We ran DFT-r2SCAN on MgPd₂Sn₂ (010) (space group Pmmn) (remark: on (010), nearest to Mg and Pd) and found that its activation barrier E_a for CO₂(ads) dissociation calculated with the r2SCAN functional is 1.49 eV, its r²SCAN barrier height E_b for dissociative chemisorption of gaseous CO₂ is 0.276 eV, its final-state energy for CO₂ dissociation onto adjacent sites (r2SCAN) is -0.29 eV and its r2SCAN TS energy for CO₂ dissociation relative to the gas-phase molecule and clean surface is 0.28 eV.

We ran DFT-r2SCAN on the (101) surface of Er3NiSn2 (space group Pnma) (remark: on (101), next to Er) and found that its activation barrier E_a for CO₂(ads) dissociation calculated with the r2SCAN functional is 0.32 eV and its r2SCAN TS energy for CO₂ dissociation relative to the gas-phase molecule and clean surface is -3.49 eV.

When TiFeNi₆ (201) (space group P4/mmm) is calculated with DFT-r2SCAN (remark: on (201), next to Ni and Ti), the activation barrier E_a for CO₂(ads) dissociation calculated with the r2SCAN functional is 0.50 eV and the r2SCAN TS energy for CO₂ dissociation relative to the gas-phase molecule and clean surface is -1.06 eV.

When Co2Si-type Ni₂Ge (100) is calculated with DFT-r2SCAN (remark: on (100), C next to Ni, O to Ge and Ni), the activation barrier E_a for CO₂(ads) dissociation calculated with the r2SCAN functional is 1.18 eV, the r²SCAN barrier height E_b for dissociative chemisorption of gaseous CO₂ is 0.831 eV, the final-state energy for CO₂ dissociation onto adjacent sites (r2SCAN) is -0.48 eV and the r2SCAN TS energy for CO₂ dissociation relative to the gas-phase molecule and clean surface is 0.83 eV.